At the r2SCAN+D4 level, Pt5Ag7 (space group Pm) shows a cell volume per atom of 16 A^3/atom.